Computed values

r2SCAN predicts that LiNiO4Rb2 in I-4, tetragonal has a ρ_calc of 3.87 g cm⁻³, a decomposition energy ΔEd (compound minus competing phases) of 158 meV/atom and a cohesive energy of the solid of 3.61 eV/atom.
PBE gives Fe2NaO4Rb in Ama2, orthorhombic a theoretical minimum direct band gap of 1.74 eV.
r2SCAN+U gives K2MnPdF6 in Fm-3m a formation energy from the elements of -2.59 eV/atom.
r2SCAN+rVV10 gives Co3FeSe8 in R-3, rhombohedral a magnetic moment per atom of 0.25 μB/atom.
r2SCAN gives Na2PdSe2 in Immm, orthorhombic a magnetic moment per atom of 0.00 μB/atom.
r2SCANh gives B2CaCdO5 in P21/c, monoclinic a magnetic moment per atom of 0.00 μB/atom.
an optimally tuned hybrid (PBE-based, with a spin-orbit correction) gives BaAg4PbS4 in P-3m1 a theoretical band gap indirectness (E_dir − Eg) from the optimally tuned hybrid of 0.06 eV.
HSE06 predicts that NbIrSi in F-43m has a theoretical band gap of 1.15 eV.